r2SCAN+rVV10 gives orthorhombic HfBa<sub>2</sub>Se<sub>3</sub>S (space group Immm) a bulk over shear modulus of 1.94, a longitudinal sound speed of 4.09 km/s, a transverse sound speed of 2.26 km/s, a mean sound speed of 2.52 km/s, a Debye temperature of 242 K and a minimum lattice thermal conductivity of 0.50 W/(m K).